Simulation summary

C (carbon) in R-3m
functional: optB88-vdW
total energy with respect to the P63/mmc structure: 4.29 meV/atom